[scalar-relativistic r2SCAN] an isolated pair of neutral Sc and Xe atoms, lowest electronic state found, relative to the separate atoms (remark: not checked against measurements): interaction energy (0.6 Å apart) = 1072.5 eV, interaction energy (0.7 Å apart) = 641.1 eV, interaction energy (0.8 Å apart) = 411.8 eV, interaction energy (0.9 Å apart) = 278.1 eV, interaction energy (1 Å apart) = 191.5 eV, interaction energy (1.1 Å apart) = 130.8 eV
[scalar-relativistic MP2] free pair of neutral selenium and rhodium atoms, ΔE = E_pair − ΣE_atom, lowest electronic state identified (remark: not checked against measurements): interaction energy (0.45 Å apart) = 3194.0 eV, interaction energy (0.5 Å apart) = 2269.4 eV, interaction energy (0.6 Å apart) = 1219.0 eV, interaction energy (0.7 Å apart) = 714.3 eV, interaction energy (0.8 Å apart) = 440.0 eV, interaction energy (0.9 Å apart) = 275.5 eV
[scalar-relativistic MP2] an isolated pair of neutral S and Tl atoms, lowest electronic state found, relative to the separate atoms (remark: not checked against measurements): interaction energy (0.5 Å apart) = 1859.2 eV, interaction energy (0.6 Å apart) = 1052.9 eV, interaction energy (0.7 Å apart) = 631.3 eV, interaction energy (0.8 Å apart) = 381.6 eV, interaction energy (0.9 Å apart) = 234.0 eV
[scalar-relativistic LDA] an isolated pair of neutral K and Xe atoms, lowest electronic state found, relative to the separate atoms (remark: not checked against measurements): interaction energy (0.6 Å apart) = 1024.7 eV, interaction energy (0.7 Å apart) = 619.6 eV, interaction energy (0.8 Å apart) = 402.4 eV, interaction energy (0.9 Å apart) = 273.2 eV, interaction energy (1 Å apart) = 190.7 eV, interaction energy (1.1 Å apart) = 134.2 eV